{"formula": "C18H12CrF6", "sg": "P-1", "xc": "r2SCAN+rVV10 shifted to the HSE06 gap", "direct-transition absorption onset at α = 1 × 10⁴ cm⁻¹ [eV]": 2.81, "calculated absorption onset energy minus bandgap [eV]": 0.11, "direct-transition absorption onset at α = 10 × 10⁴ cm⁻¹ [eV]": 4.33, "α_dir(589 nm) [per μm]": 0.00, "ideal solar cell efficiency η (thickness L = 0.5 μm, direct absorption) [%]": 5.4}
{"formula": "BaBi2B4O10", "sg": "P2_1/c", "xc": "r2SCAN shifted to the HSE06 gap", "direct-transition absorption onset at α = 1 × 10⁴ cm⁻¹ [eV]": 4.83, "calculated absorption onset energy minus bandgap [eV]": 0.13, "direct-transition absorption onset at α = 10 × 10⁴ cm⁻¹ [eV]": 5.19, "α_dir(589 nm) [per μm]": 0.00, "ideal solar cell efficiency η (thickness L = 0.5 μm, direct absorption) [%]": 0.0}